Calculated properties

silicon nitride wet-etch step in which water, aided by NH3, cleaves the Si-N bond of the model cluster Si(NHSiH3)3-NH2 in aqueous solution, 1 M etchant, 3 more waters treated explicitly, associative channel by ωB97M-V/SMD//B3LYP-D4 (remark: this method missed its lab check; in ωB97M-V/SMD it lies below a neighboring minimum, so is no barrier from that side) → ΔG(separated reactants → Si-N cleavage TS3) at 25 °C 6.9 kJ mol⁻¹
Si-O cleavage by aqueous HF/HCl in a Si(OH)3-OSiH3 cluster representing SiO2, reactants plus 3 explicit H2O, preformed etchant complex conc. 1 M, associative mechanism by r²SCAN-D4/SMD//B3LYP-D4 (remark: this method missed its lab check; in ωB97M-V/SMD it lies below a neighboring minimum, so is no barrier from that side) → ΔG(separated reactants → Si-O cleavage TS3) at 25 °C 32.9 kJ mol⁻¹
aqueous cleavage of the Si-N bond of Si(SiH3)(NH2)2-NHSiH3 (a cluster model of silicon-rich nitride) by F⁻, 1 M etchant, 3 more waters treated explicitly, associative channel by LC-ωPBE-D3(BJ)/SMD//B3LYP-D4 (remark: this method missed its lab check; the vibrations don't confirm a saddle) → ΔG(separated reactants → Si-N cleavage TS3) at 25 °C 85.4 kJ mol⁻¹
cleavage of the Zr–O bond by H2O2 (O–O bond retained) in water for the ZrF3-OZr(OH)3 cluster model of ZrO2, microsolvated by 3 extra waters, 1 mol/L etchant, metal binds the entering ligand first by LC-ωPBE-D3(BJ)/SMD//B3LYP-D4 (remark: this method missed its lab check; in ωB97M-V/SMD it lies below a neighboring minimum, so is no barrier from that side; includes the metal's uptake of water; the metal may hold too few waters; forms with a further bridge, which can be much lower, were left out) → free energy of the third transition state (Zr–O bond forming, hydrogen transfer) with respect to the isolated reactants at 25 °C -93.7 kJ mol⁻¹
aqueous-phase attack of the OH⁻ ion that cleaves the Si–N bond of Si(NHSiH3)3-NH2 (a cluster representing silicon nitride), 1 M etchant, 3 more waters treated explicitly, associative channel by ωB97M-V/SMD//B3LYP-D4 (remark: this method missed its lab check; in ωB97M-V/SMD it lies below a neighboring minimum, so is no barrier from that side) → relative Gibbs energy of TS3 (Si-N scission and H transfer, 25 °C, separated reactants = 0) 12.9 kJ mol⁻¹
Si–Si cleavage step involving two HF molecules in aqueous silicon etching (cluster model Si(SiH3)2(OH)-SiH3), reactants plus 3 explicit H2O, preformed etchant complex conc. 1 M, associative mechanism by r²SCAN-D4/SMD//B3LYP-D4 (remark: this method missed its lab check; in ωB97M-V/SMD it lies below a neighboring minimum, so is no barrier from that side) → Gibbs free energy of TS3 (2 H transfers) relative to the separated reactants at 25 °C 76.9 kJ mol⁻¹
the aqueous cleavage of the Si-Si bond of SiH2(OH)-SiH2OH (a cluster model of silicon) by HF2⁻, 3 further explicit waters, etchant at 1 mol/L, associative path by DLPNO-CCSD(T)/CBS//B3LYP-D4 plus ωB97M-V/SMD solvation (remark: this method missed its lab check; in ωB97M-V/SMD it lies below a neighboring minimum, so is no barrier from that side) → Gibbs free energy of TS3 (2 H transfers) relative to the separated reactants at 25 °C 59.6 kJ mol⁻¹
the aqueous cleavage of the Si-O bond of Si(OSiH3)2(OH)-OSiH3 (a cluster model of SiO2) by HF with H3O⁺, 3 further explicit waters, etchant at 1 mol/L, its parts already together, associative path by PBE0-D3(BJ)/SMD//B3LYP-D4 (remark: this method missed its lab check; in ωB97M-V/SMD it lies below a neighboring minimum, so is no barrier from that side) → ΔG(separated reactants → Si-O cleavage TS3) at 25 °C 45.5 kJ mol⁻¹